| formula | case | theory | ionization energy [eV] |
|---|---|---|---|
| Hf2ZrS2Se4 | sheet, -1% biaxial strain in its plane | GGA-PBE | 5.63 |